First-principles data

BaMn2O(PO4)2 (C2, monoclinic) by r2SCAN+U (remark: without scattering by spins) → lattice thermal conductivity along a at 300 K by the Boltzmann equation in r2SCAN+U 4.15 W/(m K), lattice thermal conductivity along b at 300 K by the Boltzmann equation in r2SCAN+U 2.72 W/(m K), lattice thermal conductivity along c at 300 K by the Boltzmann equation in r2SCAN+U 1.25 W/(m K), lattice thermal conductivity in its best direction at 300 K by the Boltzmann equation in r2SCAN+U 4.18 W/(m K), mean lattice thermal conductivity with one isotope of each element at 300 K by the Boltzmann equation in r2SCAN+U 2.69 W/(m K)
Ni5O8 (R-3m) by r2SCAN+U (remark: without scattering by spins) → lattice thermal conductivity along a at 300 K by the Boltzmann equation in r2SCAN+U 39.07 W/(m K), lattice thermal conductivity along b at 300 K by the Boltzmann equation in r2SCAN+U 39.07 W/(m K), lattice thermal conductivity along c at 300 K by the Boltzmann equation in r2SCAN+U 12.61 W/(m K), lattice thermal conductivity in its best direction at 300 K by the Boltzmann equation in r2SCAN+U 39.07 W/(m K), mean lattice thermal conductivity with one isotope of each element at 300 K by the Boltzmann equation in r2SCAN+U 31.38 W/(m K)
CaCu2O3 (Pmmn, orthorhombic) by r2SCAN+U (remark: without scattering by spins) → lattice thermal conductivity along a at 300 K by the Boltzmann equation in r2SCAN+U 10.78 W/(m K), lattice thermal conductivity along b at 300 K by the Boltzmann equation in r2SCAN+U 9.43 W/(m K), lattice thermal conductivity along c at 300 K by the Boltzmann equation in r2SCAN+U 3.88 W/(m K), lattice thermal conductivity in its best direction at 300 K by the Boltzmann equation in r2SCAN+U 10.78 W/(m K), mean lattice thermal conductivity with one isotope of each element at 300 K by the Boltzmann equation in r2SCAN+U 8.10 W/(m K)
ilmenite NiTiO3 by r2SCAN+U (remark: without scattering by spins) → lattice thermal conductivity along a at 300 K by the Boltzmann equation in r2SCAN+U 12.01 W/(m K), lattice thermal conductivity along b at 300 K by the Boltzmann equation in r2SCAN+U 12.01 W/(m K), lattice thermal conductivity along c at 300 K by the Boltzmann equation in r2SCAN+U 12.59 W/(m K), lattice thermal conductivity in its best direction at 300 K by the Boltzmann equation in r2SCAN+U 12.59 W/(m K), mean lattice thermal conductivity with one isotope of each element at 300 K by the Boltzmann equation in r2SCAN+U 12.32 W/(m K)